## amorphous indium gallium oxide with an atomic In:Ga ratio of 1:5, Ga atom (bonded to 4 O; 3.15 Å from the defect) at an O vacancy (charge +2; the missing O was bonded to 1 In and 2 Ga; nearest metals Ga at 2.1 Å, Ga at 2.3 Å, In at 2.4 Å, Ga at 3.1 Å and Ga at 3.2 Å)
HSE06 on r2SCAN geometries results
remark: such values missed their lab check; a learned potential made the glass; includes a lasting rearrangement of the glass
⁷¹Ga quadrupole coupling C_Q (eQV_zz/h): 14.5 MHz

## amorphous gallium zinc oxide with an atomic Ga:Zn ratio of 5:1, Ga atom (bonded to 4 O; 3.73 Å from the defect) at interstitial H (charge -1; as a hydroxyl; nearest metals Zn at 2.5 Å, Ga at 2.5 Å, Ga at 2.5 Å, Ga at 2.6 Å and Ga at 2.8 Å)
r2SCAN results
remark: such values missed their lab check; a learned potential made the glass; metals trap two of the electrons; includes a lasting rearrangement of the glass
⁷¹Ga quadrupole coupling C_Q (eQV_zz/h): -20.9 MHz
electric field gradient asymmetry parameter: 0.84

## amorphous indium gallium oxide with an atomic In:Ga ratio of 1:2, Ga atom (bonded to 5 O; 3.96 Å from the defect) at an O vacancy (charge 0; the missing O was bonded to 3 In and 1 Ga; nearest metals In at 1.7 Å, Ga at 2.1 Å, In at 2.3 Å, In at 2.4 Å and Ga at 3.0 Å)
r2SCAN results
remark: such values missed their lab check; a learned potential made the glass
⁷¹Ga quadrupole coupling C_Q (eQV_zz/h): 11.7 MHz
electric field gradient asymmetry parameter: 0.88

## amorphous In-Ga-Zn oxide (In:Ga:Zn = 2:3:1), Ga atom (bonded to 4 O; 2.83 Å from the defect) at interstitial H (charge -1; as H on metal; nearest metals In at 1.8 Å, In at 2.1 Å, Ga at 2.7 Å, Ga at 2.8 Å and In at 3.2 Å)
HSE06 on r2SCAN geometries results
remark: such values missed their lab check; a learned potential made the glass; the structure isn't a minimum in HSE06; usually not the lowest form at this charge; includes a lasting rearrangement of the glass
⁷¹Ga quadrupole coupling C_Q (eQV_zz/h): -23.0 MHz

## amorphous gallium zinc oxide with an atomic Ga:Zn ratio of 2:1, Ga atom (bonded to 4 O at 1.81 to 1.92 Å), defect-free, melt-quenched sample 8
r2SCAN results
remark: such values missed their lab check; a learned potential made the glass
⁷¹Ga quadrupole coupling C_Q (eQV_zz/h): -23.3 MHz
electric field gradient asymmetry parameter: 0.55

## Ga2O3 in the amorphous phase, Ga atom (bonded to 4 O at 1.87 to 1.93 Å), defect-free, melt-quenched sample 6
r2SCAN results
remark: such values missed their lab check; a learned potential made the glass
⁷¹Ga quadrupole coupling C_Q (eQV_zz/h): -21.7 MHz
electric field gradient asymmetry parameter: 0.60

## amorphous gallium zinc oxide with an atomic Ga:Zn ratio of 1:1, Ga atom (bonded to 5 O; 3.26 Å from the defect) at interstitial H (charge -1; as H on metal; nearest metals Zn at 1.7 Å, Zn at 1.7 Å, Zn at 3.2 Å, Ga at 3.3 Å and Ga at 3.3 Å)
r2SCAN results
remark: such values missed their lab check; a learned potential made the glass; usually not the lowest form at this charge
⁷¹Ga quadrupole coupling C_Q (eQV_zz/h): -13.6 MHz
electric field gradient asymmetry parameter: 0.38

## amorphous In-Ga oxide (In:Ga = 2:1), Ga atom (bonded to 5 O; 3.89 Å from the defect) at an O vacancy with one H 2.8 Å away (charge -1; as H on metal; the missing O was bonded to 2 In and 2 Ga; the metals nearest to the vacant site are In at 1.8 Å, Ga at 1.9 Å, In at 2.2 Å, Ga at 2.5 Å and Ga at 3.6 Å)
HSE06 on r2SCAN geometries results
remark: such values missed their lab check; a learned potential made the glass; metals trap two of the electrons, and in HSE06 such forms are almost never as stable as charge +1; includes a lasting rearrangement of the glass
⁷¹Ga quadrupole coupling C_Q (eQV_zz/h): -17.6 MHz

## amorphous mixed oxide of indium, gallium and zinc in the atomic proportions 1:4:1, Ga atom (bonded to 4 O; 2.81 Å from the defect) at an O vacancy holding two H (charge +2; as one H on metal and a hydroxyl; the missing O was bonded to 3 Ga; nearest metals Ga at 1.5 Å, Zn at 2.9 Å, Ga at 3.0 Å, Ga at 3.0 Å and Ga at 3.0 Å)
r2SCAN results
remark: such values missed their lab check; a learned potential made the glass; includes a lasting rearrangement of the glass
⁷¹Ga quadrupole coupling C_Q (eQV_zz/h): 17.3 MHz
electric field gradient asymmetry parameter: 0.70

## amorphous indium gallium oxide with an atomic In:Ga ratio of 1:1, Ga atom (bonded to 4 O; 2.93 Å from the defect) at an O vacancy (charge +2; the missing O was bonded to 1 In and 2 Ga; nearest metals Ga at 1.8 Å, In at 1.9 Å, Ga at 2.9 Å, Ga at 3.2 Å and In at 3.7 Å)
LAK on r2SCAN geometries results
remark: such values missed their lab check; a learned potential made the glass
⁷¹Ga quadrupole coupling C_Q (eQV_zz/h): -13.4 MHz

## amorphous mixed oxide of indium, gallium and zinc in the atomic proportions 1:2:1, Ga atom (bonded to 4 O; 3.26 Å from the defect) at an O vacancy (charge 0; the missing O was bonded to 1 In, 1 Ga and 1 Zn; nearest metals Ga at 1.6 Å, Zn at 1.8 Å, In at 2.5 Å, Zn at 3.2 Å and Ga at 3.3 Å)
HSE06 on r2SCAN geometries results
remark: such values missed their lab check; a learned potential made the glass
⁷¹Ga quadrupole coupling C_Q (eQV_zz/h): -9.0 MHz